We ran ωB97M-V//ωB97X-D3(BJ) on IrCl2⁻ formation by gas-phase elimination of atomic O from IrOCl2⁻ (remark: not checked against measurements) and found that its dissociation energy at 0 K is 3.84 eV.